Q: What does OFR2 give for NiGe [P213] (-1% uniaxial strain along [111])?
A: The calculated E_gap is 0.00 eV.

Task: estimate the r²SCAN result for V₃GaC [Cmcm] (pressure: 6 GPa).
Answer: V/N 11.7 A^3/atom